## Dy2MgSi2 (P4/mbm)
r2SCAN results
Dy d partial density of states at the Fermi level: 0.47 per eV per Dy atom